{"compound": "Ta2Co", "space_group": "I4/mcm, #140", "method": "LDA", "density of states within about 0.4 eV of the Fermi energy [states/eV per atom]": 0.930}
{"compound": "CeOsSi3", "space_group": "I4mm", "system": "neutral Ce vacancy, 25-atom cell", "method": "HSE06", "density of states within about 0.4 eV of the Fermi energy [states/eV per atom]": 0.435}
{"compound": "Ti4C2PSe", "space_group": "P-6m2, #187", "system": "neutral missing C atom (VC), 32-atom supercell", "method": "HSE06", "density of states within about 0.4 eV of the Fermi energy [states/eV per atom]": 0.316}
{"compound": "WSn3S5Se3", "space_group": "Cm, #8", "system": "neutral missing S atom (VS) (site 3 of 3), 24-atom supercell", "method": "HSE06", "density of states within about 0.4 eV of the Fermi energy [states/eV per atom]": 0.013}
{"compound": "MgAg2TeSe4", "space_group": "Imma, #74", "method": "BLYP", "density of states within about 0.4 eV of the Fermi energy [states/eV per atom]": 0.333}
{"compound": "Sc5Sn3", "space_group": "P63/mcm, #193", "system": "neutral interstitial H (H_i), 32-atom supercell", "method": "OFR2", "density of states within about 0.4 eV of the Fermi energy [states/eV per atom]": 0.690}
{"compound": "La2Pd5PtGa", "space_group": "Cm, #8", "method": "r²SCAN", "density of states within about 0.4 eV of the Fermi energy [states/eV per atom]": 0.355, "mixing enthalpy with respect to C2/m La2Pt6Ga and C2/m La2Pd6Ga [meV/atom]": -8.907}
{"compound": "Sc3ZnAl2", "space_group": "P4/mmm, #123", "system": "Li substitutional on Zn (LiZn), 1 in every 4 substituted", "method": "r²SCAN", "density of states within about 0.4 eV of the Fermi energy [states/eV per atom]": 0.544}
{"compound": "Zr3PtCu2Al3", "space_group": "P31m", "system": "neutral Zr vacancy, 27-atom cell", "method": "HISS", "density of states within about 0.4 eV of the Fermi energy [states/eV per atom]": 0.438}
{"compound": "BaPdGe2", "space_group": "R-3m, #166", "method": "HISS", "density of states within about 0.4 eV of the Fermi energy [states/eV per atom]": 0.265}
{"compound": "Ni3In2Se2", "space_group": "R-3m", "method": "HSE06", "density of states within about 0.4 eV of the Fermi energy [states/eV per atom]": 0.310}
{"compound": "Mg2Pd3Sn2", "space_group": "R3m, #160", "method": "SCAN", "density of states within about 0.4 eV of the Fermi energy [states/eV per atom]": 0.364}
{"compound": "In8N3As5", "space_group": "I-4m2, #119", "method": "r²SCAN+SOC", "density of states within about 0.4 eV of the Fermi energy [states/eV per atom]": 0.179}
{"compound": "Ca5Ir3O12", "space_group": "P-62m, #189", "system": "Pb substitutional on Ir (PbIr), 1 in every 6 substituted", "method": "LDA", "density of states within about 0.4 eV of the Fermi energy [states/eV per atom]": 0.549}
{"compound": "CaCu6O8", "space_group": "Fm-3m, #225", "method": "WC", "density of states within about 0.4 eV of the Fermi energy [states/eV per atom]": 0.495}
{"compound": "HfZr2Ti4N7", "space_group": "R3m", "method": "r²SCAN+SOC", "density of states within about 0.4 eV of the Fermi energy [states/eV per atom]": 0.380}
{"compound": "ZrSnS3Se", "space_group": "Cm, #8", "system": "Br substitutional on S (BrS) (site 4 of 6), x_Br = 8.33%", "method": "rVV10", "density of states within about 0.4 eV of the Fermi energy [states/eV per atom]": 0.208}
{"compound": "Ag3AuSb4Te4", "space_group": "Cm, #8", "method": "r²SCAN", "density of states within about 0.4 eV of the Fermi energy [states/eV per atom]": 0.217, "frequency of the highest optical mode at Γ in the computed cell [cm^-1]": 175.5, "mixing enthalpy with respect to C2/m AgSbTe and C2/m AuSbTe [meV/atom]": 3.641}
{"compound": "Cu14ZnIn", "space_group": "P4/mmm, #123", "system": "neutral missing Cu atom (VCu) (site 1 of 5), 32-atom supercell", "method": "r²SCAN+SOC", "density of states within about 0.4 eV of the Fermi energy [states/eV per atom]": 0.296}
{"compound": "Ni5PbAs", "space_group": "P4/mmm, #123", "method": "r²SCAN+rVV10", "density of states within about 0.4 eV of the Fermi energy [states/eV per atom]": 0.534}
{"compound": "Sr2Ir3PtGa4", "space_group": "P-4m2", "method": "BEEF-vdW", "density of states within about 0.4 eV of the Fermi energy [states/eV per atom]": 0.381}
{"compound": "Ti2TaSi5Ge", "space_group": "P1, #1", "method": "PBEsol", "density of states within about 0.4 eV of the Fermi energy [states/eV per atom]": 0.317, "polycrystalline shear modulus in the Voigt-Reuss-Hill approximation [GPa]": 136.3, "VRH Young's modulus [GPa]": 320.4, "frequency of the highest optical mode at Γ in the computed cell [cm^-1]": 394.2, "mixing enthalpy with respect to C222 Ti2TaGe6 and C222 Ti2TaSi6 [meV/atom]": 8.621, "VRH Poisson's ratio": 0.175}
{"compound": "Hf3TiV2Ta4C10", "space_group": "Pm, #6", "method": "PBEsol", "density of states within about 0.4 eV of the Fermi energy [states/eV per atom]": 0.317, "mixing enthalpy with respect to R3m Ti2VTa2C5 and R3m Hf2VTa2C5 [meV/atom]": 5.826}
{"compound": "Cu2PdSiTe4", "space_group": "I-42m, #121", "system": "neutral Cu on the Si site (CuSi), 32-atom supercell", "method": "vdW-DF-cx", "density of states within about 0.4 eV of the Fermi energy [states/eV per atom]": 0.588}
{"compound": "Sr2PdZnAl6", "space_group": "R-3, #148", "system": "In substitutional on Al (InAl), 1 in every 24 substituted", "method": "PBEsol", "density of states within about 0.4 eV of the Fermi energy [states/eV per atom]": 0.299}
{"compound": "Nb4SnC2P", "space_group": "P-6m2, #187", "system": "Bi substitutional on Sn (BiSn), 1 in every 4 substituted", "method": "HISS", "density of states within about 0.4 eV of the Fermi energy [states/eV per atom]": 0.351}
{"compound": "BaCoO2", "space_group": "P3121, #152", "method": "PBEsol", "density of states within about 0.4 eV of the Fermi energy [states/eV per atom]": 0.587, "spin polarization near the Fermi level [%]": -85.65, "highest spin moment of any atom [Bohr magnetons]": 2.273}
{"compound": "MgSc3Ru2", "space_group": "P4/mmm, #123", "method": "r²SCAN", "density of states within about 0.4 eV of the Fermi energy [states/eV per atom]": 0.542}
{"compound": "Pd3Se2", "space_group": "R3, #146", "system": "Br substitutional on Se (BrSe), 1 in every 14 substituted", "method": "HSE06", "density of states within about 0.4 eV of the Fermi energy [states/eV per atom]": 0.305}
{"compound": "MnIr7", "space_group": "I4/mmm, #139", "method": "r²SCAN", "density of states within about 0.4 eV of the Fermi energy [states/eV per atom]": 0.890, "highest spin moment of any atom [Bohr magnetons]": 3.713}
{"compound": "cubic PdSe2", "system": "O substitutional on Se (OSe), 1 in every 16 substituted", "method": "HSE06", "density of states within about 0.4 eV of the Fermi energy [states/eV per atom]": 0.444}
{"compound": "TiNbCSn", "space_group": "P-3m1, #164", "method": "r²SCAN+SOC", "density of states within about 0.4 eV of the Fermi energy [states/eV per atom]": 0.486}